Calculated properties

When Au2 Ni1 Zn1 (space group P4/mmm) is calculated with PET-OMat-S (machine-learned potential), the compression modulus is 141 GPa.

When Mo6AlPt (space group Pm-3) (1 + 1 superlattice) is calculated with EAM (force field), the compression modulus is 231 GPa.

Experimentally, AgInS2 (chalcopyrite, I-42d) has a bulk modulus of 54.1 GPa. We ran r²SCAN on AgInS₂ (silver indium disulfide) (space group R3̄m) and found that its compression modulus is 76 GPa.

When BaNiPdGa (space group P21/m) (2 + 2 superlattice) is calculated with SevenNet-0 (machine-learned potential), the compression modulus is 53 GPa.

When wolframite-type magnesium molybdate is calculated with SevenNet-0 (machine-learned potential), the compression modulus is 120 GPa.

When In1 N2 Sc1 (space group Pmm2) (superlattice, 3/3 stacking) is calculated with r²SCAN, the compression modulus is 144 GPa.

We ran PET-OMat-S (machine-learned potential) on Co2 Ni3 Pd1 (space group P3m1) and found that its compression modulus is 185 GPa.

When As2 Hg1 P2 Zn1 (space group C2) (superlattice, 1/1 stacking) is calculated with PET-OMAD-S (machine-learned potential), the compression modulus is 49 GPa.

We ran GGA-PBEsol on Al1 La1 Se1 Te1 (space group P1) (superlattice, 2/2 stacking) and found that its compression modulus is 59 GPa.

When Br6 Cd1 Cs2 Mn1 (space group P6̄m2) (superlattice, 2/2 stacking) is calculated with LDA+U (remark: not the ground state), the compression modulus is 21 GPa.

When Co3 Ru1 Si4 Y2 (space group P4̄m2) is calculated with PET-OMat-S (machine-learned potential), the compression modulus is 143 GPa.

We ran PET-OMat-S (machine-learned potential) on Ge1 Ir2 Nb1 Si1 Ti1 (space group P3m1) (superlattice, 1/1 stacking) and found that its compression modulus is 210 GPa.

We ran SevenNet-l3i5 (machine-learned potential) on In1 Nb2 Ta1 (space group P2/m) (superlattice, 1/1 stacking) and found that its compression modulus is 157 GPa.

We ran PET-OMat-S (machine-learned potential) on Al2 Nb1 Ti1 (space group P4/mmm) (superlattice, 1/1 stacking) and found that its compression modulus is 124 GPa.

We ran PET-OMAD-S (machine-learned potential) on Ga1 Li2 Rh1 (space group P2₁/m) and found that its compression modulus is 68 GPa.

We ran HSE on W2SiGe3 (space group Amm2) and found that its compression modulus is 210 GPa.

We ran PET-OMat-S (machine-learned potential) on Au1 Ni2 Y2 (space group Cmmm) and found that its compression modulus is 90 GPa.

When MgZnSn2Sb4 (space group I-4) (1 + 1 superlattice) is calculated with SevenNet-0 (machine-learned potential), the compression modulus is 41 GPa.

We ran PET-OMat-S (machine-learned potential) on Cd1 Mg1 Mo6 (space group Pm3̄) (superlattice, 1/1 stacking) and found that its compression modulus is 180 GPa.

We ran EAM (force field) on PtAuAg2 (space group R3m) and found that its compression modulus is 133 GPa.

We ran SevenNet-0 (machine-learned potential) on Ni1 Pd1 Pt1 Ta1 (space group P4/nmm) (superlattice, 1/1 stacking) and found that its compression modulus is 206 GPa.

When Mo3 Ta2 W3 (space group Pmmm) (superlattice, 1/1 stacking) is calculated with EAM (force field), the compression modulus is 256 GPa.

We ran MACE-MPA-0 (machine-learned potential) on PtRhIn4 (space group Pmmn) (2 + 2 superlattice) and found that its compression modulus is 79 GPa.

We ran PET-OMat-S (machine-learned potential) on Ge1 Si1 Zr4 (space group P4/mbm) (superlattice, 2/2 stacking) and found that its compression modulus is 122 GPa.